Calculated properties

With r2SCAN, we obtain for Li3Pd3Al2 [R3m] a volume-specific absorption cross-section σ_abs/V of a small sphere in H₂O (400–700 nm) of 32 μm²/μm³ and a volume-specific absorption cross-section σ_abs/V of a small sphere in H₂O (700–1350 nm) of 2.5 μm²/μm³.

With r2SCAN, we obtain for Ni₃Ir [#44] a volume-specific absorption cross-section σ_abs/V of a small sphere in H₂O (400–700 nm) of 10 μm²/μm³ and a volume-specific absorption cross-section σ_abs/V of a small sphere in H₂O (700–1350 nm) of 2.8 μm²/μm³.

With r2SCAN, we obtain for TbPdGa₂ [#63] a volume-specific absorption cross-section σ_abs/V of a small sphere in H₂O (400–700 nm) of 17 μm²/μm³ and a volume-specific absorption cross-section σ_abs/V of a small sphere in H₂O (700–1350 nm) of 5.6 μm²/μm³.

Calculations on Ca₄ZrNb₃N₈ [#166] with r2SCAN yield a volume-specific absorption cross-section σ_abs/V of a small sphere in H₂O (400–700 nm) of 9.2 μm²/μm³ and a volume-specific absorption cross-section σ_abs/V of a small sphere in H₂O (700–1350 nm) of 22 μm²/μm³.

With r2SCAN, we obtain for Y₄Pt₂Ag [#166] a volume-specific absorption cross-section σ_abs/V of a small sphere in H₂O (400–700 nm) of 33 μm²/μm³ and a volume-specific absorption cross-section σ_abs/V of a small sphere in H₂O (700–1350 nm) of 6.9 μm²/μm³.

With r2SCAN, we obtain for ZrVRu [Imma] a volume-specific absorption cross-section σ_abs/V of a small sphere in H₂O (400–700 nm) of 9.5 μm²/μm³ and a volume-specific absorption cross-section σ_abs/V of a small sphere in H₂O (700–1350 nm) of 3.1 μm²/μm³.

With r2SCAN, we obtain for YIr3B [Pm-3m] a volume-specific absorption cross-section σ_abs/V of a small sphere in H₂O (400–700 nm) of 9.6 μm²/μm³ and a volume-specific absorption cross-section σ_abs/V of a small sphere in H₂O (700–1350 nm) of 4.7 μm²/μm³.

Calculations on BaCu₂As₂ [#123] with r2SCAN yield a volume-specific absorption cross-section σ_abs/V of a small sphere in H₂O (400–700 nm) of 16 μm²/μm³ and a volume-specific absorption cross-section σ_abs/V of a small sphere in H₂O (700–1350 nm) of 15 μm²/μm³.

Calculations on Pt2TiGa [Pmmn] with r2SCAN yield a volume-specific absorption cross-section σ_abs/V of a small sphere in H₂O (400–700 nm) of 11 μm²/μm³ and a volume-specific absorption cross-section σ_abs/V of a small sphere in H₂O (700–1350 nm) of 4.5 μm²/μm³.

Calculations on Sr₅Rh₃ [#193] with r2SCAN yield a volume-specific absorption cross-section σ_abs/V of a small sphere in H₂O (400–700 nm) of 22 μm²/μm³ and a volume-specific absorption cross-section σ_abs/V of a small sphere in H₂O (700–1350 nm) of 6.7 μm²/μm³.

Calculations on Sr₃Au₄Sn₂ [#12] with r2SCAN yield a volume-specific absorption cross-section σ_abs/V of a small sphere in H₂O (400–700 nm) of 25 μm²/μm³ and a volume-specific absorption cross-section σ_abs/V of a small sphere in H₂O (700–1350 nm) of 6.8 μm²/μm³.

With r2SCAN, we obtain for MgAu₅In₂ [#139] a volume-specific absorption cross-section σ_abs/V of a small sphere in H₂O (400–700 nm) of 13 μm²/μm³ and a volume-specific absorption cross-section σ_abs/V of a small sphere in H₂O (700–1350 nm) of 2.2 μm²/μm³.